Simulation summary

Zn2Cd4SeTe5 [Pmm2]
functional: PBE0@PBE
calculated energy band gap: 2.1 eV

CuAu-ordered GaInSb2
functional: PET-OMat-S (machine-learned potential)
V/N: 33 Å^3/atom